Computed values

In3SnBi in P21/m
functional: LDA
remark: doubtful
near-Fermi-level density of states (DOS, window half-width ≈ 0.2 eV): 0.386 states/eV per atom

Pb3Te2Br2 in C2/m, +0.75% biaxial strain in the (001) plane
functional: HSE06
threshold energy for strong absorption (10 per micrometer): 2.191 eV
reflectance R at λ = 589 nm: 37.24 %
RI at 589 nm: 4.111
extinction coefficient at 589 nm: 0.278
RI at 193 nm: 0.859
extinction coefficient at 193 nm: 1.315

Pd₂BaSb₂ in C2/m, #12, at 3 GPa
functional: BLYP
computed energy gap: 0.00 eV

SrP in P6₃/mmc, #194, started as NiAs type
functional: PBEsol
heat of formation: -0.60 eV per atom

RuCu2Al3 in P-3m1
functional: r2SCAN
atomic volume: 13.0 Å³/atom

W₈Ta₂Nb in C2/m, #12
functional: r2SCAN+SOC
remark: doubtful: it includes the strain energy of another functional's geometry
heat of formation: -0.07 eV per atom

C₁₀H₄N₂S₂ in P2₁/c, #14, +3% biaxial strain in the (010) plane, other dimensions held
functional: HSE06+D3(BJ)
computed direct gap E_g,dir: 2.830 eV
hole effective mass (harmonic mean over directions): 3.051 m_0
elastic strain energy: 1.562 meV/atom
average in-plane stress (tensile positive): 0.628 GPa

CoFeSi in Pnma, #62, at 7.5 GPa
functional: PBEsol
near-Fermi-level density of states (DOS, window half-width ≈ 0.4 eV): 1.140 states/eV per atom
spin polarization P close to the Fermi level: -13.98 %
largest local magnetic moment (spin contribution): 0.475 μ_B